At the optB86b-vdW on r2SCAN geometries level, dissolved Zn in AuAl2 (Fm-3m) (rich limits set by the pure elements or spontaneous vacancies, ignoring other compounds) (remark: the same calculation in r2SCAN missed its lab check) shows an equilibrium activation energy for diffusion by the Al vacancy mechanism, relative to its most stable site (Au-rich limit) of 1.99 eV and an equilibrium activation energy Q for diffusion via Al vacancies in the Al-rich limit, measured from its lowest-energy site of 2.97 eV. At the DFT-r2SCAN level, V impurity in RhAl (#221) (Δμi ≤ 0 and vacancy E_f ≥ 0 as the only bounds on the rich limits, no limits from other compounds) (remark: this method missed its lab check) shows an equilibrium activation energy for diffusion by the Al vacancy mechanism, relative to its most stable site (Rh-rich limit) of 2.81 eV and an equilibrium activation energy Q for diffusion via Al vacancies in the Al-rich limit, measured from its lowest-energy site of 6.08 eV.